{"formula": "Si(110):Cl", "case": "reaction SiH4(g) + Cl* → SiH3* + HCl(g) (exchange with a surface group; the two bonds swap partners) at a surface Si atom, in-plane supercell area 1.25 nm²", "xc": "ωB97M-V//r²SCAN+rVV10 with a CCSD(T) cluster correction", "remark": "not checked against measurements; includes the strain of a crowded layer", "pre-reaction adsorption energy, negative when bound [eV]": -0.18, "reaction energy with both reactants and products at infinite separation [eV]": 0.55, "reaction energy ΔE, separated reactants → adsorbed products (before desorption) [eV]": 0.36, "energy cost of desorbing the gaseous product from the surface [eV]": 0.19}
{"formula": "α-cristobalite SiO2(101) with 4.9 single silanols per nm²", "case": "etch step (*O)2SiF2 + COF2(g) → (*O)SiF3 + *OCOF (COF2 breaking the Si-O back bond; once the site has reacted with 1 HF), 1.63 nm² cell", "xc": "HSE06-D3(BJ)//r²SCAN+rVV10 with a ωB97M-V cluster correction", "remark": "not checked against measurements", "initial-state adsorption energy Ead (negative for binding) [eV]": -0.40, "energy change on forming the product from the separated reactants [eV]": -0.16}